First-principles data

According to r²SCAN, the (114) surface of YMnCo4 (I-4m2) has a surface energy σ of 2.0 J m⁻².
According to r²SCAN, yttrium rhenium silicide (YRe2Si2) (I4/mmm) has a ΔE_f of -0.5 eV/atom.
At the r²SCAN level, the (301) surface of CaGdTiTaO7 (Imma) shows a surface energy σ of 1.2 J m⁻².
According to r2SCAN+U, nickel scandium oxide (NiScO3) (P21/c) has a calculated E_g of 0.6 eV.